DFT results

According to vdW-DF2, a S_O center (6-fold site) in orthorhombic lanthanum cuprate (1 in 16) (remark: doubtful: it includes the strain energy of another functional's geometry) has an energy of substitution of 3.3 eV.

At the PET-OMat-S (machine-learned potential) level, a Ba_La center (20-fold site) in Co4LaB [P6/mmm] (1 in 6) shows an energy of substitution of 2.1 eV.

At the PET-MAD-S 1.6 (machine-learned potential) level, Zr substituting for Ga in Ga2Te5 [I4/m] (1 in 8) shows an energy of substitution of -0.7 eV.

According to r2SCAN, a Si_Al center (site 4 of 6) in Al3AsSb2 [Pm] (1 in 12) has an energy of substitution of 1.8 eV.

According to r2SCAN, V substituting for Nb (site 1 of 2) in NbS3-I [P-1] (1 in 8) (remark: doubtful: it includes the strain energy of another functional's geometry) has an energy of substitution of 0.9 eV.

According to HSE06, an As_Sb center in silver antimonate [C2/m] (1 in 6) has an energy of substitution of 0.7 eV.

According to PBEsol, a Pb_Ga center (next to 1 P and 3 Sb) in Ga4InP2Sb3 [Cm] (1 in 12) has an energy of substitution of 1.5 eV.

At the HSE06+D3(BJ) level, a Sb_Pt center in 1T-platinum diselenide (1 in 9) (remark: doubtful: it includes the strain energy of another functional's geometry) shows an energy of substitution of 1.3 eV.